Simulation summary

| formula | symmetry | system | method | theoretical bandgap [eV] |
|---|---|---|---|---|
| ZrTiV4Si12 | P2 | +0.75% shear strain between [100] and [010] | GGA-PBEsol | 0.00 |
| CdHgS2 | P3m1 | -2% uniaxial strain along [0001] | r²SCAN | 0.46 |